| compound | symmetry | method | remark | result |
|---|---|---|---|---|
| monoclinic ordered Mg₀.₂₅Zn₀.₇₅O | Cm, No. 8 | r2SCAN | - | lattice thermal conductivity κa at 300 K from r2SCAN BTE calculations 26.78 W/(m K); κph(300 K) parallel to b from the Peierls–Boltzmann equation at the r²SCAN level 32.00 W/(m K); lattice thermal conductivity along [001] at 300 K obtained by solving the BTE with r2SCAN force constants 26.49 W/(m K); r2SCAN BTE mean free path Λ50 at 50% thermal conductivity accumulation at 300 K 118.1 nm; lattice contribution to the thermal conductivity at 300 K (directional average, single isotope per element, r2SCAN + BTE) 30.62 W/(m K); Γ_4ph/Γ_total of heat-carrying phonons at 300 K (r2SCAN, BTE) 8.0 % |
| tetragonal Cu₂MgSnTe₄ | I4̄2m, No. 121 | r2SCAN | - | high-frequency dielectric constant ε∞ (r2SCAN) 11.98 |
| rhombohedral InSnTe₂ | R3̄m, No. 166 | G0W0 from r2SCAN | - | reduction in band dispersion at EF by G₀W₀ corrections to r²SCAN -2 %; occupied bandwidth from G₀W₀ on top of r²SCAN 6.20 eV; quasiparticle renormalization factor Z at EF from G₀W₀ on top of r²SCAN 0.742 |
| monoclinic Mo₂O₁₁TeZn₃ | C2/m, No. 12 | r2SCAN+U | without LO-TO splitting | ω_max(Γ) 959 cm^-1 |